| crystal | symmetry | functional | largest local moment [μB] |
|---|---|---|---|
| Mn2VO4 | No. 74 | r²SCAN+U | 4.08 |